Simulation summary

DFT-LDA gives the neutral Ti vacancy (V_{Ti}) in rutile TiO2 (24-site supercell) (remark: doubtful: the moment doesn't fit the electron count, so bands are partly filled on this k-mesh) a theoretical largest gap near E_F of 1.862 eV and a theoretical energy separation between the highest filled and lowest empty states of 0.000 eV. Experimentally, undoped TiO2 (rutile, P42/mnm) has a band gap of 3.0 eV.
Stillinger-Weber (force field) predicts that triclinic Cd8ZnHg3S2Se10 (P1) has a G_H of 29.21 GPa, a VRH Young's modulus of 74.55 GPa, a highest phonon frequency at q = 0 for the cell used in the calculation of 355.5 cm^-1, a mixing enthalpy with respect to Cm Cd4Hg2SSe5 and Cm Cd4Zn2SSe5 of 0.481 meV atom⁻¹, a Poisson's ratio ν_H in the Hill approximation of 0.276 and a polycrystalline longitudinal sound velocity of 3.893 km/s.
r2SCAN meta-GGA gives trigonal tantalum niobium nitride (TaNbN2) (P3m1) an E_form of -1.31 eV atom⁻¹.
PET-MAD-S 1.6 (machine-learned potential) predicts that monoclinic In4Ga2As3Sb3 (Cm) has a V/N of 29.6 Å³ per atom.
HSE06 hybrid DFT predicts that a chalcopyrite CuGaSe2(110) slab (thickness t = 5.9 Å) has a theoretical energy gap of 1.44 eV. As measured, bulk CuGaSe2 (chalcopyrite, I-42d) has a band gap of 1.65 eV (298 K).
RPBE+D3 predicts that an anti-ThCr2Si2-type La2BiO2(100) slab (thickness t = 4.1 Å) (remark: doubtful: it includes the strain energy of another functional's geometry) has a surface energy γ of 0.83 J m⁻².
DFT (PBEsol) gives cubic Mg4Te3S (Pm-3m) a D_calc of 4.454 g/cc, a mean nearest-neighbor separation of 2.879 Å, an a-axis length of 5.758 Å, a mean separation ⟨d⟩ between tellurium and its 6 closest neighbors of 2.879 Å and a mean separation ⟨d⟩ between sulfur and its 6 closest neighbors of 2.879 Å.
DFT (PBEsol) predicts that the (100) face of orthorhombic titanium tungsten oxide (TiWO5) (Pmn21) (thickness t = 7.6 Å) has a surface energy γ of 0.53 J m⁻².
MACE-MPA-0 (machine-learned potential) predicts that P substituting for Ge (site 4 of 4) in Ge2Si5 (Imm2) (1 in 8) has an energy of substitution of -0.18 eV.
DFT-LDA gives the neutral Cl vacancy (V_{Cl}) in cubic cesium tin chloride (Cs2SnCl6) (Fm-3m) (36-site supercell) (remark: doubtful: the moment doesn't fit the electron count, so bands are partly filled on this k-mesh) a cell spin magnetic moment of 0.748 Bohr magnetons and a highest spin magnetic moment among all atomic sites of 0.212 Bohr magnetons.
DFT (PBEsol) predicts that a neutral Rb vacancy in antifluorite Rb2Te (Fm-3m) (24-atom cell, Te-rich) has a formation energy E_f of 1.20 eV.
DFT (PBE) gives SiGe3O8 (Immm) an a-axis length of 5.710 Å, a b-axis length of 6.244 Å and a unit-cell parameter c of 6.267 Å.